When GaAlMgO4 (Cmc21) is calculated with HSE, the average volume per atom is 8.9 Å³ per atom.
When Au4Ca2Ba2As3P (Cm) (external pressure of 3 GPa) is calculated with GGA-PBEsol (remark: without LO-TO splitting), the highest optical phonon frequency at Γ is 288 1/cm.
When YAuZnAl2 (I4mm) is calculated with MACE-MPA-0 (machine-learned potential), the Hill shear modulus is 37.93 GPa, the VRH Young's modulus is 100.0 GPa, the single-crystal elastic constant C11 is 117.8 GPa, the single-crystal elastic constant C12 is 68.12 GPa, the single-crystal elastic constant C13 is 78.77 GPa and the single-crystal elastic constant C33 is 146.9 GPa.
When Pt2Te2Cl3F (P1) is calculated with rVV10, the formation energy from the elements is -0.72 eV per atom.
We ran CHGNet 0.3.0 (machine-learned potential) on stannite-type ZnCu2GeS4 (biaxial ε∥ = -1.5%, (001) plane) (remark: without LO-TO splitting) and found that its highest optical phonon frequency at Γ is 281 1/cm.
When Sn4PbSi3 (R3m) is calculated with GGA-PBEsol, the average volume per atom is 29.5 Å³ per atom.
We ran GGA-PBEsol on LaNa2KI6 (R3) (biaxial ε∥ = +0.5%, (0001) plane) and found that its static relative permittivity is 7.0.
We ran PET-OMAD-S (machine-learned potential) on WMoRu3Ir3 (Amm2) and found that its formation energy from the elements is -0.26 eV per atom.
When Ti3In (Pmmn) is calculated with r2SCAN+rVV10 (remark: doubtful: it includes the strain energy of another functional's geometry), the energy relative to the Pm-3m phase is -18.06 meV atom⁻¹.
We ran GGA-PBEsol on phenacite-type Ge3N4 (external pressure of 5 GPa) and found that its average volume per atom is 12.1 Å³ per atom.
When CdNaP (P63/mmc) is calculated with PET-OMAD-S (machine-learned potential), the average volume per atom is 22.1 Å³ per atom.
We ran MACE-MPA-0+D3(BJ) (machine-learned potential) on Zn3CdMg2S6 (P3m1) and found that its average volume per atom is 21.4 Å³ per atom.
We ran HISS on BiCd2SbO6 (R-3) and found that its effective mass of electrons is 0.70 m_0.
We ran PET-OMat-S (machine-learned potential) on SnCuNi2 (I4/mmm) and found that its bulk modulus B0 is 149 GPa.
We ran MACE-MPA-0 (machine-learned potential) on AlInBeS4 (I-4) and found that its formation energy from the elements is -0.88 eV per atom.
We ran r²SCAN on Ti2PbMgO6 (Pmm2) and found that its average volume per atom is 12.9 Å³ per atom.